When SrTiO3 (perovskite, 8 f.u.) with 1 Mg-for-Ti and 2 Ta-for-Ti substitutions (lowest arrangement found, stress-free, space group P1, pseudocubic axes a ≤ b ≤ c) is calculated with r²SCAN+rVV10 (remark: not checked against measurements; the cell is polar, so this may be a frozen ferroelectric's response; its symmetry isn't settled; omits the quantum motion that keeps real SrTiO3 non-polar; includes local shifts around the defects), the ionic dipole moment per unit volume from formal charges is 5.4 μC/cm². We ran TASK on r²SCAN geometries on thallium-doped silicon (Fd-3m) with a substitutional dopant concentration of 7.7×10²⁰ cm⁻³ (1.56 at.%) (periodically doped with neutral impurities, r2SCAN cell parameters from before doping, excluding SOC) (remark: not checked against measurements) and found that its hole–dopant coupling strength (RMS matrix element × cell volume, Δk = 0.58 Å⁻¹, 0.29 eV from the VBM) is 150 eV Å³.